First-principles data

With rev-vdW-DF2, we obtain for iPrOH adsorbed on Ru(0001), with a quarter layer of O in hcp hollows (2×2) (coverage 0.99 per nm², intact) a shortest adsorbate–surface O–Ru distance of 2.20 Å.